Tl4PuSe4 [C2/m] was studied in r2SCAN+rVV10, where its ΔEf equals -0.86 eV per atom.

tetragonal MnZn8 [I4/mmm, No. 139] was studied in r2SCAN meta-GGA, where its ΔEf equals -0.02 eV per atom.

orthorhombic Zr2TaNbGe2 [Immm, No. 71] was studied in r2SCAN meta-GGA, where its ΔEf equals -0.75 eV per atom.

Within r2SCAN meta-GGA, monoclinic SrAu9Zn3 [C2/m, No. 12] is found to have a ΔEf of -0.34 eV per atom.

monoclinic Tc3NiP4 [Pm, No. 6] was studied in r2SCAN meta-GGA, where its ΔEf equals -0.63 eV per atom.

Within r2SCAN meta-GGA, tetragonal La2Au3Zn4Sn [P-4m2, No. 115] is found to have a ΔEf of -0.59 eV per atom.

Within r2SCAN meta-GGA, Sr4AgZn2 [I4/mmm] is found to have a ΔEf of -0.12 eV per atom.

tetragonal HfNbMn2 [I4/mmm, No. 139] was studied in r2SCAN meta-GGA, where its ΔEf equals -0.02 eV per atom.

orthorhombic RbTl2Br3 [Immm, No. 71] was studied in r2SCAN+rVV10, where its ΔEf equals -1.27 eV per atom.

Within r2SCAN meta-GGA, Y5Fe2 [C2/c] is found to have a ΔEf of 0.16 eV per atom.

Within r2SCAN meta-GGA, Cs2PuO2F4 [C2/m] is found to have a ΔEf of -3.11 eV per atom.

Within r2SCAN+U, ludwigite-type MgFe2O2(BO3) is found to have a ΔEf of -2.28 eV per atom.

Within r2SCAN meta-GGA, monoclinic Na2Hg2PoO6 [C2/m, No. 12] is found to have a ΔEf of -0.96 eV per atom.

Within r2SCAN+rVV10, triclinic Rb4PdP2S8 [P-1, No. 2] is found to have a ΔEf of -1.01 eV per atom.

cubic Hf2CuZn [Fm-3m, No. 225] was studied in r2SCAN meta-GGA, where its ΔEf equals -0.14 eV per atom.

Within r2SCAN meta-GGA, orthorhombic ScPt2Cu [Pmmm, No. 47] is found to have a ΔEf of -0.87 eV per atom.

Within r2SCAN meta-GGA, tetragonal V3Cu2 [I4/mmm, No. 139] is found to have a ΔEf of 0.00 eV per atom.

rhombohedral NaCaY(SO4)3 [R3c, No. 161] was studied in r2SCAN meta-GGA, where its ΔEf equals -2.26 eV per atom.

Within r2SCAN+rVV10, LaSbS3 [P21/c] is found to have a ΔEf of -1.39 eV per atom.

Within r2SCAN+rVV10, monoclinic ReH2Cl6 [C2/c, No. 15] is found to have a ΔEf of -0.76 eV per atom.

Within r2SCAN meta-GGA, orthorhombic V5Cr [Cmmm, No. 65] is found to have a ΔEf of 0.02 eV per atom.

orthorhombic Cs2KTiBr6 [Immm, No. 71] was studied in r2SCAN+U+rVV10, where its ΔEf equals -1.83 eV per atom.

orthorhombic Ba2CeMnS5 [Cmc21, No. 36] was studied in r2SCAN+rVV10, where its ΔEf equals -2.06 eV per atom.

Within r2SCAN meta-GGA, hexagonal CaPtGa [P63/mmc, No. 194] is found to have a ΔEf of -0.93 eV per atom.